According to ωB97M-V//ωB97X-D3(BJ), the gas-phase dissociation Cu(acac)(C2H4)⁺ → Cu(C2H4)⁺ + acac (acac: acetylacetonato) (remark: not checked against measurements) has a dissociation energy at 0 K of 2.80 eV.
According to r2SCAN+rVV10, a free-standing HfO<sub>2</sub> slab (parent phase: polar orthorhombic Pca21, orientation: (001), cation layers: 3) (polar axis ∥ c, H<sub>2</sub>O adsorbed on both sides (2 per side per 26 Å² cell), the positive side losing 1 H⁺ per cell to the negative side) (remark: not checked against measurements) has a mean bond length of OH bound to 2 cations (at the polarization's negative face) of 2.18 Å, a mean Bader charge of OH bound to 2 cations (at the polarization's negative face) of -0.68 e, a mean bond length of H2O bound to 1 cation (at the polarization's negative face) of 2.25 Å and a mean Bader charge of H2O bound to 1 cation (at the polarization's negative face) of -0.02 e.
At the LAK + Landauer transport level, substitutional Ru on Si sites at the Σ11 (113)[1-10] STGB in fluorite CoSi<sub>2</sub> (2.13 solute atoms/nm²) (remark: the same calculation in r2SCAN missed its lab check on pure metals' clean boundaries; may not be converged) shows a specific resistance added to the clean boundary's of -0.030 fΩ m², a specific resistance of 2.03 fΩ m², a mean electron reflection probability of 61.8 % and a Landauer conductance per area of 0.3037 ×10¹⁵ S/m².
According to PBE0-D3(BJ)//ωB97X-D3(BJ), gaseous TeOCl2 (name: dichlorooxotellurium) (remark: not checked against measurements) has a vertical ionization energy of 10.51 eV, an adiabatic ionization energy of 10.17 eV, a vertical electron affinity of 1.02 eV and an anion vertical detachment energy of 4.10 eV.
At the PBEsol ΔSCF on r2SCAN+rVV10 geometries level, a C atom (bonded to 3 H and N; one of 6 alike) of intact adsorbed SiH(NMe2)3 on 0.25 ML O(fcc)/Ir(111)-(2×2) (at a coverage of 0.98/nm²) (remark: not checked against measurements; at best metastable, as a reacted form is lower) shows a core-level C 1s binding-energy shift (relative to C bonded to 3 H and N in gaseous SiH(NMe2)3, after adding the adsorbate-free surface's work function) of -0.21 eV.
At the HSE06 on r2SCAN+rVV10 geometries level, polar Pca2₁ HfO<sub>2</sub> containing Sr on 3.12% of cation sites together with compensating O-site vacancies on 1.56% of O sites ((111) film, +2% biaxial strain, Hf<sub>31</sub>SrO<sub>63</sub> SQS cell, homogeneous polarization switching via the tetragonal phase) (remark: not checked against measurements; the tetragonal structure is no minimum here, so the path may pass by others) shows a switching barrier of 51.2 meV per formula unit.
At the PBE0-D3(BJ) on r2SCAN+rVV10 geometries level, one Ne atom in bond-switching model of amorphous SiO<sub>2</sub> at normal density (lowest-energy site in one cell, centered 2.83 Å from the nearest atom of the pristine glass, shortest contact Ne–O 2.85 Å) (remark: not checked against measurements; the glass is a bond-switching model) shows a solution energy (from the free gas, negative if bound) of -0.07 eV.
According to ωB97M-V//r2SCAN+rVV10, the reaction NH3(g) + CH3* → NH2* + CH4(g) (exchange with a surface group; the molecule's H atom bonds to the surface group's C atom, and the rest of the molecule stays on the surface) at a surface In atom next to Ga on H/GaN(0001), with the reaction site excluded from the H coverage (3/4 ML H, with an H-terminated Ga neighbour, 1.05 nm² supercell) (remark: not checked against measurements) has an activation barrier (from the adsorbed state) of 1.66 eV, a transition-state energy (relative to the separated reactants) of -0.27 eV and a reverse barrier (from the adsorbed products) of 0.94 eV.
At the r²SCAN level, an O atom (bonded to 3 In and 1 Zn at 2.00 to 2.27 Å) in a-InGaZnO (In:Ga:Zn = 5:1:6) (quenched, defect-free, sample ID 1) (remark: such values missed their lab check; a learned potential made the glass) shows a quadrupole coupling C_Q of ¹⁷O of 1.75 MHz and a field-gradient asymmetry η of 0.54.
At the scalar-relativistic r2SCAN level, the isolated neutral Lu–Bi diatomic system (lowest state found, E(AB) − E(A) − E(B)) (remark: not checked against measurements) shows an interaction energy (1 Å apart) of 339.8 eV and an interaction energy (1.1 Å apart) of 219.6 eV.
According to r²SCAN, substitutional aluminum (Al_Ga) with additional hydrogen near the a-Al<sub>2</sub>O<sub>3</sub>/a-InGa<sub>3</sub>Zn<sub>2</sub>O<sub>8</sub> heterointerface (at a depth of 2.1 Å in amorphous InGa<sub>3</sub>Zn<sub>2</sub>O<sub>8</sub> from interface 1) (remark: one site in one model; this method missed its lab check) has a O-H bond length (charge state +1) of 0.999 Å, a harmonic O-H stretch wavenumber (charge state +1) of 3087 cm-1, an anharmonic O-H stretch wavenumber (charge state +1) of 2739 cm-1, a harmonic O-D stretch wavenumber (charge state +1) of 2248 cm-1 and an anharmonic O-D stretch wavenumber (charge state +1) of 2066 cm-1.
According to HSE06 on r2SCAN geometries, an O atom (bonded to 3 Ga; to 3 Ga and 1 Zn without the defect; 3.61 Å from the defect) at an O vacancy (charge +2; the missing O was bonded to 2 In and 2 Zn; nearest metals In at 2.4 Å, Zn at 2.4 Å, Zn at 2.5 Å, In at 2.7 Å and Ga at 3.4 Å) in amorphous InGaZnO4 of low density (5.24 g/cm³) (remark: such values missed their lab check; a learned potential made the glass) has a quadrupole coupling C_Q of ¹⁷O of -3.65 MHz.
At the r2SCAN molecular dynamics level, one impact of a neutral 15 eV Ar atom on rearranged a-Si<sub>3</sub>N<sub>4</sub> slab with NH<sub>2</sub> and NH species (incident along the normal, aimed at a point 0.1 Å from the middle of the widest gap between the top atoms, on a line that passes 1.87 Å from H 2.1 Å below the top and 0.54 Å from N 3.1 Å below the top, slab at 0 K, depths below the host's highest atom, negative above it) (remark: the total energy wasn't well conserved; one trajectory, not a mean; a learned potential made the glass) shows a kinetic energy of the slab (at 63.9 fs) of 3.57 eV, a kinetic energy of the slab (at 91.5 fs) of 4.33 eV, a kinetic energy of the slab (at 172.5 fs) of 3.96 eV, a kinetic energy of the slab (at 222 fs) of 3.52 eV, a kinetic energy of the slab (at 272.6 fs) of 3.16 eV and a kinetic energy of the slab (at 337.5 fs) of 2.71 eV.
According to LAK on r2SCAN geometries, an H atom (neighbours Zn at 1.64 Å (which has 4 O), Zn at 1.69 Å (3 O); nearest O at 2.72 and 2.73 Å) at interstitial H (charge -1; as H on metal; nearest metals Zn at 1.6 Å, Zn at 1.7 Å, Zn at 2.7 Å, Zn at 3.0 Å and Zn at 3.0 Å) in a-InGaZnO (In:Ga:Zn = 1:3:6) (remark: such values missed their lab check, which had only other elements; a learned potential made the glass; usually not the lowest form at this charge; the sign means little, as η is near 1) has a quadrupole coupling C_Q of ²H of 0.048 MHz and a field-gradient asymmetry η of 0.92.
According to PBE0-D3(BJ), gaseous AuMe3(PF3) has a dipole moment of 0.93 D, a HOMO energy of -6.89 eV, a calculated HOMO-LUMO gap of 5.63 eV, a zero-point energy of 315.1 kJ/mol, a standard entropy at 298 K of 485 J/(mol K) and a harmonic wavenumber of the strongest infrared band of 908 cm-1.
At the HSE06-D3//r2SCAN+rVV10 level, NO on 1 ML H-capped Si(111) (one H atop each top Si) (molecular adsorption, coverage 0.87 nm⁻²) (remark: not checked against measurements; at best metastable, as a reacted form is lower in r2SCAN+rVV10) shows an adsorption energy (negative if bound) of -0.10 eV.
At the HSE06 level, an Al<sub>i</sub> center in hexagonal GaN (atoms exchanged with reservoirs of the pure elements) (remark: a lower state may be missing; not checked against measurements) shows a formation energy with Fermi level in mid gap of 3.51 eV, a most stable charge with Fermi level in mid gap of 3 e, a formation energy with Fermi level at valence band top (charge +3) of -1.30 eV and a formation energy with Fermi level at valence band top (charge +1) of 3.61 eV.
According to r2SCAN with a full core hole, an O atom (neighbours Ga at 1.85 Å (which has 4 O), Ga at 1.85 Å (4 O), Ga at 2.02 Å (5 O)) in Ga<sub>2</sub>O<sub>3</sub> with an amorphous structure (undefected host, quenched structure no. 2, broadening width 1 eV, energies corrected to reproduce the experimental peak in ZnO) (remark: not checked against measurements; a learned potential made the glass) has a peak cross-section of the O K-edge absorption (1st of 2 peaks) of 1.41 Mb and a peak cross-section of the O K-edge absorption (2nd of 2 peaks) of 0.68 Mb.
At the r2SCAN+rVV10//rev-vdW-DF2 level, c-CH<sub>2</sub>CH<sub>2</sub>CH<sub>2</sub>CH<sub>2</sub>CHCH/W(110) (remark: the same calculation in rev-vdW-DF2 missed its lab check on binding energies) shows a harmonic free energy of adsorption at 10 Pa (200 °C) of -0.98 eV, a harmonic free energy of adsorption at 10 Pa (300 °C) of -0.70 eV and a harmonic free energy of adsorption at 10 Pa (400 °C) of -0.43 eV.
At the HSE06 ΔSCF on r2SCAN geometries level, a nearest-neighbor Va<sub>S</sub>–Va<sub>S</sub> pair in 2H-MoS<sub>2</sub> (P6<sub>3</sub>/mmc) (2H polytype, at the measured lattice, charge 0, atom: Mo with 4 S at 2.39 Å and 2 Mo at 2.85 Å, 2.3 Å from the defect) (remark: such values missed their lab check, which had only other elements) shows a core-level Mo 3d binding-energy shift (relative to the perfect crystal) of -0.10 eV.
At the HSE06 ΔSCF on r2SCAN geometries level, a Ga atom (neighbours O at 1.86, 1.87 and 1.88 Å; H at 1.62 Å; nearest metal Ga at 3.01 Å; 1.62 Å from the defect) at an O vacancy holding one H (charge -1; as H on metal; the missing O was bonded to 3 Ga; nearest metals Ga at 1.8 Å, Ga at 2.2 Å, Ga at 2.4 Å, Ga at 2.8 Å and Zn at 3.2 Å) in a-InGaZnO (In:Ga:Zn = 1:4:1) (remark: not checked against measurements; a learned potential made the glass; it may ionize in a larger cell; metals trap two of the electrons, and in HSE06 such forms are almost never as stable as charge +1; without the cell's charged background, about 0.2 eV higher per unit of positive charge) shows a core-level Ga 2p binding-energy shift (relative to its element's mean in the defect-free film) of -0.11 eV.
According to PBE0-D3(BJ), the gas-phase reaction GeCl4 + H2S → GeCl3(SH) + HCl has a magnitude of the transition state's imaginary frequency of 418 cm-1, a S-H distance in the transition state (breaking bond) of 1.483 Å, a Ge-Cl distance in the transition state (breaking bond) of 2.533 Å, a Cl-H distance in the transition state (forming bond) of 1.739 Å and a Ge-S distance in the transition state (forming bond) of 2.384 Å.
According to r2SCAN on PBEsol geometries, randomly distributed substitutional Al on Rh sites in Rh (Fm-3m) (12.0 defects per 100 lattice sites) has a density of states at the Fermi level of 1.1 states/(eV atom).
At the PBE0-D3(BJ)//ωB97X-D3(BJ) level, the gas-phase dissociative ionization e⁻ + LaHEt2 → LaEt2⁺ + H + 2 e⁻ (remark: not checked against measurements) shows a thermochemical threshold energy at 0 K of 7.50 eV.